First-principles data

With HISS, we obtain for the YZn₂Ge₂ (001) surface [Cmcm, no. 63] (7.9 Å thin film) (remark: doubtful: it includes the strain energy of another functional's geometry) a surface energy of 1.12 J/m2.

With r2SCAN+rVV10, we obtain for the TaRuO₄ (100) surface [I4₁md, no. 109] (10.2 Å thin film) a surface energy of 1.54 J/m2.

Calculations on the (001) surface of CrIr2 [Cmcm] (10.6 Å film) with HSE06 (remark: doubtful: it includes the strain energy of another functional's geometry) yield a surface energy of 2.91 J/m2.

Calculations on the Cu₈Si (101) surface [I4/mmm, no. 139] (13.1 Å thin film) with SOGGA (remark: doubtful: it includes the strain energy of another functional's geometry) yield a surface energy of 1.93 J/m2.

With PBEsol, we obtain for the BaZn₂InSn (100) surface [P4/nmm, no. 129] (4.6 Å thin film) a surface energy of 0.78 J/m2.

Calculations on the AuIn₂SnBi (112̄0) surface [P3m1, no. 156] (9.0 Å thin film) with PBEsol yield a surface energy of 0.56 J/m2.

Calculations on the LiTiFePt (110) surface [F4̄3m, no. 216] (4.2 Å thin film) with PBEsol (remark: doubtful) yield a surface energy of 1.69 J/m2.

Calculations on the La₃As₂S (010) surface [Immm, no. 71] (9.0 Å thin film) with PBEsol yield a surface energy of 0.67 J/m2.

With r²SCAN, we obtain for the wurtzite indium bismuthide (112̄0) surface (7.1 Å thin film) a surface energy of 0.29 J/m2.

With r²SCAN, we obtain for a (101̄1) slab of AlB₂ (aluminum diboride) [P6/mmm, no. 191] (10.2 Å thin film) a surface energy of 1.53 J/m2.

Calculations on the Au₃Ag (100) surface [I4/mmm, no. 139] (6.1 Å thin film) with HISS (remark: doubtful: it includes the strain energy of another functional's geometry) yield a surface energy of 1.00 J/m2.

Calculations on the CaLaSi₂ (001) surface [Cmcm, no. 63] (13.1 Å thin film) with PBEsol yield a surface energy of 1.09 J/m2.